Simulation summary

compound & functional & work of separation [J m-2] & shortest film–substrate distance [Å] & interface dipole potential step ΔV [eV] \\
\hline
Fm-3m CaO(100) on Fm-3m TbN(100) & r2SCAN+rVV10 & 2.22 & 2.41 & -1.13 \\